Calculated properties

We ran hybrid DFT (HSE06) on Ba on Hf's site next to W on Hf's site in monoclinic HfO2 (P21/c) (in its lowest form at each charge) (remark: the supercell may bias an open shell's anisotropy; not checked against measurements) and found that its change in formation energy at a hydrostatic volume change of -1.5% (charge -2, Fermi level at the valence band top) is 382 meV, its change in formation energy at a hydrostatic volume change of +1.5% (charge -2, Fermi level at the valence band top) is -358 meV, its change in formation energy at +2% biaxial strain in the (001) plane (charge -2, Fermi level at the valence band top) is -706 meV, its change in formation energy at -1% strain under uniaxial stress along [100] (charge -2, Fermi level at the valence band top) is 178 meV and its change in formation energy at +1% strain under uniaxial stress along [100] (charge -2, Fermi level at the valence band top) is -188 meV. We ran hybrid DFT (HSE06) on a vacancy of Al next to interstitial H in zinc-blende AlAs (F-43m) (in its lowest form at each charge) (remark: not checked against measurements) and found that its change in formation energy at a hydrostatic volume change of -1.5% (charge -1, Fermi level at the valence band top) is -30 meV, its change in formation energy at a hydrostatic volume change of +1.5% (charge -1, Fermi level at the valence band top) is 14 meV, its change in formation energy at +2% biaxial strain in the (001) plane in the most favourable orientation (charge -1, Fermi level at the valence band top) is -170 meV, its change in formation energy at -1% strain under uniaxial stress along [110] in the most favourable orientation (charge -1, Fermi level at the valence band top) is -97 meV and its change in formation energy at +1% strain under uniaxial stress along [110] in the most favourable orientation (charge -1, Fermi level at the valence band top) is -52 meV. We ran hybrid DFT (HSE06) on N on C's site next to S on C's site in C (Fd-3m) (in its lowest form at each charge) and found that its change in formation energy at a hydrostatic volume change of -1.5% (charge +1, Fermi level at the valence band top) is 408 meV, its change in formation energy at a hydrostatic volume change of +1.5% (charge +1, Fermi level at the valence band top) is -398 meV, its change in formation energy at -2% biaxial strain in the (001) plane in the most favourable orientation (charge +1, Fermi level at the valence band top) is 1064 meV, its change in formation energy at +2% biaxial strain in the (001) plane in the most favourable orientation (charge +1, Fermi level at the valence band top) is -716 meV, its change in formation energy at -1% strain under uniaxial stress along [110] in the most favourable orientation (charge +1, Fermi level at the valence band top) is 178 meV and its change in formation energy at +1% strain under uniaxial stress along [110] in the most favourable orientation (charge +1, Fermi level at the valence band top) is -291 meV. When a zirconium–yttrium defect pair (Zr_Al–Y_Al) in AlN (in its lowest form at each charge) is calculated with hybrid DFT (HSE06) (remark: not checked against measurements), the change in formation energy at a hydrostatic volume change of -1.5% (charge 0) is 433 meV, the change in formation energy at a hydrostatic volume change of +1.5% (charge 0) is -421 meV, the change in formation energy at -2% biaxial strain in the (001) plane (charge 0) is 1160 meV, the change in formation energy at +2% biaxial strain in the (001) plane (charge 0) is -1167 meV, the change in formation energy at -1% strain under uniaxial stress along [100] in the most favourable orientation (charge 0) is 193 meV and the change in formation energy at +1% strain under uniaxial stress along [100] in the most favourable orientation (charge 0) is -234 meV. When a carbon–aluminum defect pair (C_Si–Al_Si) in 4H-SiC (in its lowest form at each charge) is calculated with hybrid DFT (HSE06) (remark: not checked against measurements), the change in formation energy at a hydrostatic volume change of -1.5% (charge 0) is -141 meV, the change in formation energy at a hydrostatic volume change of +1.5% (charge 0) is 134 meV, the change in formation energy at -2% biaxial strain in the (001) plane (charge 0) is -401 meV, the change in formation energy at +2% biaxial strain in the (001) plane (charge 0) is 298 meV, the change in formation energy at -1% strain under uniaxial stress along [100] in the most favourable orientation (charge 0) is -114 meV and the change in formation energy at +1% strain under uniaxial stress along [100] in the most favourable orientation (charge 0) is 49 meV. We ran hybrid DFT (HSE06) on Hf on Si's site next to Mg on Si's site in alpha-quartz SiO2 (P3221) (in its lowest form at each charge) (remark: the pair may not be bound; not checked against measurements) and found that its change in formation energy at a hydrostatic volume change of -1.5% (charge -2, Fermi level at the valence band top) is 114 meV, its change in formation energy at a hydrostatic volume change of +1.5% (charge -2, Fermi level at the valence band top) is -114 meV, its change in formation energy at -2% biaxial strain in the (001) plane (charge -2, Fermi level at the valence band top) is 340 meV, its change in formation energy at +2% biaxial strain in the (001) plane (charge -2, Fermi level at the valence band top) is -368 meV, its change in formation energy at -1% strain under uniaxial stress along [100] in the most favourable orientation (charge -2, Fermi level at the valence band top) is 42 meV and its change in formation energy at +1% strain under uniaxial stress along [100] in the most favourable orientation (charge -2, Fermi level at the valence band top) is -148 meV. We ran hybrid DFT (HSE06) on a gallium-for-phosphorus substitution in InP (in its lowest form at each charge) and found that its change in formation energy at a hydrostatic volume change of -1.5% (charge -1, Fermi level at the valence band top) is 66 meV, its change in formation energy at a hydrostatic volume change of +1.5% (charge -1, Fermi level at the valence band top) is -69 meV, its change in formation energy at -2% biaxial strain in the (001) plane in the most favourable orientation (charge -1, Fermi level at the valence band top) is -72 meV, its change in formation energy at +2% biaxial strain in the (001) plane in the most favourable orientation (charge -1, Fermi level at the valence band top) is -298 meV, its change in formation energy at -1% strain under uniaxial stress along [110] in the most favourable orientation (charge -1, Fermi level at the valence band top) is -83 meV and its change in formation energy at +1% strain under uniaxial stress along [110] in the most favourable orientation (charge -1, Fermi level at the valence band top) is -72 meV. We ran hybrid DFT (HSE06) on a silicon–nitrogen defect pair (Si_Al–N_O) in sapphire (Al2O3) (in its lowest form at each charge) (remark: the supercell may bias an open shell's anisotropy; not checked against measurements) and found that its change in formation energy at a hydrostatic volume change of -1.5% (charge +1, Fermi level at the valence band top) is -8 meV, its change in formation energy at a hydrostatic volume change of +1.5% (charge +1, Fermi level at the valence band top) is 8 meV, its change in formation energy at -2% biaxial strain in the (001) plane (charge +1, Fermi level at the valence band top) is 40 meV, its change in formation energy at +2% biaxial strain in the (001) plane (charge +1, Fermi level at the valence band top) is 164 meV, its change in formation energy at -1% strain under uniaxial stress along [100] in the most favourable orientation (charge +1, Fermi level at the valence band top) is -6 meV and its change in formation energy at +1% strain under uniaxial stress along [100] in the most favourable orientation (charge +1, Fermi level at the valence band top) is 14 meV. When a selenium–selenium defect pair (Se_Si–Se_Si) in Si (in its lowest form at each charge) is calculated with hybrid DFT (HSE06), the change in formation energy at a hydrostatic volume change of -1.5% (charge 0) is 78 meV, the change in formation energy at a hydrostatic volume change of +1.5% (charge 0) is -79 meV, the change in formation energy at -2% biaxial strain in the (001) plane in the most favourable orientation (charge 0) is 21 meV, the change in formation energy at -1% strain under uniaxial stress along [110] in the most favourable orientation (charge 0) is -7 meV and the change in formation energy at +1% strain under uniaxial stress along [110] in the most favourable orientation (charge 0) is -53 meV. We ran hybrid DFT (HSE06) on a zinc–nitrogen defect pair (Zn_Sn–N_O) in cassiterite (SnO2) (in its lowest form at each charge) (remark: the supercell may bias an open shell's anisotropy; not checked against measurements) and found that its change in formation energy at a hydrostatic volume change of -1.5% (charge +2, Fermi level at the valence band top) is 115 meV, its change in formation energy at a hydrostatic volume change of +1.5% (charge +2, Fermi level at the valence band top) is -132 meV, its change in formation energy at -2% biaxial strain in the (001) plane (charge +2, Fermi level at the valence band top) is 166 meV, its change in formation energy at +2% biaxial strain in the (001) plane (charge +2, Fermi level at the valence band top) is -277 meV, its change in formation energy at -1% strain under uniaxial stress along [100] in the most favourable orientation (charge +2, Fermi level at the valence band top) is 4 meV and its change in formation energy at +1% strain under uniaxial stress along [100] in the most favourable orientation (charge +2, Fermi level at the valence band top) is -44 meV. When a ruthenium-for-gallium substitution in GaAs (in its lowest form at each charge) is calculated with hybrid DFT (HSE06) (remark: the spin is unsure), the change in formation energy at a hydrostatic volume change of -1.5% (charge -1, Fermi level at the valence band top) is -12 meV, the change in formation energy at a hydrostatic volume change of +1.5% (charge -1, Fermi level at the valence band top) is 11 meV, the change in formation energy at -2% biaxial strain in the (001) plane in the most favourable orientation (charge -1, Fermi level at the valence band top) is -160 meV, the change in formation energy at +2% biaxial strain in the (001) plane in the most favourable orientation (charge -1, Fermi level at the valence band top) is -260 meV, the change in formation energy at -1% strain under uniaxial stress along [110] in the most favourable orientation (charge -1, Fermi level at the valence band top) is -101 meV and the change in formation energy at +1% strain under uniaxial stress along [110] in the most favourable orientation (charge -1, Fermi level at the valence band top) is -54 meV. We ran hybrid DFT (HSE06) on a vacancy–sodium defect pair (Vac_S–Na_Zn) in sphalerite (ZnS) (in its lowest form at each charge) (remark: not checked against measurements) and found that its change in formation energy at a hydrostatic volume change of -1.5% (charge -1, Fermi level at the valence band top) is -107 meV, its change in formation energy at a hydrostatic volume change of +1.5% (charge -1, Fermi level at the valence band top) is 87 meV, its change in formation energy at -2% biaxial strain in the (001) plane in the most favourable orientation (charge -1, Fermi level at the valence band top) is -197 meV, its change in formation energy at +2% biaxial strain in the (001) plane in the most favourable orientation (charge -1, Fermi level at the valence band top) is -21 meV, its change in formation energy at -1% strain under uniaxial stress along [110] in the most favourable orientation (charge -1, Fermi level at the valence band top) is -95 meV and its change in formation energy at +1% strain under uniaxial stress along [110] in the most favourable orientation (charge -1, Fermi level at the valence band top) is -21 meV. We ran hybrid DFT (HSE06) on a phosphorus–boron defect pair (P_Si–B_Si) in zircon-type HfSiO4 (in its lowest form at each charge) (remark: the pair may not be bound; not checked against measurements) and found that its change in formation energy at a hydrostatic volume change of -1.5% (charge -2, Fermi level at the valence band top) is -31 meV, its change in formation energy at a hydrostatic volume change of +1.5% (charge -2, Fermi level at the valence band top) is 5 meV, its change in formation energy at -2% biaxial strain in the (001) plane (charge -2, Fermi level at the valence band top) is -166 meV, its change in formation energy at +2% biaxial strain in the (001) plane (charge -2, Fermi level at the valence band top) is 10 meV, its change in formation energy at -1% strain under uniaxial stress along [100] in the most favourable orientation (charge -2, Fermi level at the valence band top) is -38 meV and its change in formation energy at +1% strain under uniaxial stress along [100] in the most favourable orientation (charge -2, Fermi level at the valence band top) is 15 meV. We ran hybrid DFT (HSE06) on N on O's site next to P on Ge's site in α-quartz GeO2 (P3121) (in its lowest form at each charge) (remark: the pair may not be bound; the supercell may bias an open shell's anisotropy; not checked against measurements) and found that its change in formation energy at a hydrostatic volume change of -1.5% (charge +1, Fermi level at the valence band top) is -34 meV, its change in formation energy at a hydrostatic volume change of +1.5% (charge +1, Fermi level at the valence band top) is 34 meV, its change in formation energy at -2% biaxial strain in the (001) plane (charge +1, Fermi level at the valence band top) is -46 meV, its change in formation energy at +2% biaxial strain in the (001) plane (charge +1, Fermi level at the valence band top) is 72 meV, its change in formation energy at -1% strain under uniaxial stress along [100] in the most favourable orientation (charge +1, Fermi level at the valence band top) is -26 meV and its change in formation energy at +1% strain under uniaxial stress along [100] in the most favourable orientation (charge +1, Fermi level at the valence band top) is 2 meV. We ran hybrid DFT (HSE06) on a hydrogen–magnesium defect pair (H_i–Mg_Si) in β-Si3N4 (in its lowest form at each charge) (remark: the pair may not be bound; not checked against measurements) and found that its change in formation energy at a hydrostatic volume change of -1.5% (charge -3, Fermi level at the valence band top) is 348 meV, its change in formation energy at a hydrostatic volume change of +1.5% (charge -3, Fermi level at the valence band top) is -351 meV, its change in formation energy at -2% biaxial strain in the (001) plane (charge -3, Fermi level at the valence band top) is 672 meV, its change in formation energy at +2% biaxial strain in the (001) plane (charge -3, Fermi level at the valence band top) is -793 meV, its change in formation energy at -1% strain under uniaxial stress along [100] in the most favourable orientation (charge -3, Fermi level at the valence band top) is 31 meV and its change in formation energy at +1% strain under uniaxial stress along [100] in the most favourable orientation (charge -3, Fermi level at the valence band top) is -166 meV. We ran hybrid DFT (HSE06) on a sulfur–fluorine defect pair (S_N–F_N) in GaN (in its lowest form at each charge) (remark: not checked against measurements) and found that its change in formation energy at a hydrostatic volume change of -1.5% (charge +1, Fermi level at the valence band top) is 348 meV, its change in formation energy at a hydrostatic volume change of +1.5% (charge +1, Fermi level at the valence band top) is -342 meV, its change in formation energy at -2% biaxial strain in the (001) plane (charge +1, Fermi level at the valence band top) is 617 meV, its change in formation energy at +2% biaxial strain in the (001) plane (charge +1, Fermi level at the valence band top) is -536 meV, its change in formation energy at -1% strain under uniaxial stress along [100] in the most favourable orientation (charge +1, Fermi level at the valence band top) is 54 meV and its change in formation energy at +1% strain under uniaxial stress along [100] in the most favourable orientation (charge +1, Fermi level at the valence band top) is -144 meV.